First-principles data

Q: What does PBE+D3(BJ) give for a sheet of W2Se3S (Cm) (2 layers)?
A: The energy of cleavage is 0.60 J/m².

Task: estimate the rev-vdW-DF2 result for an isolated sheet of pyrochroite H₂MnO₂ (number of layers: 3) (remark: not the ground state).
Answer: energy of cleavage 0.48 J/m²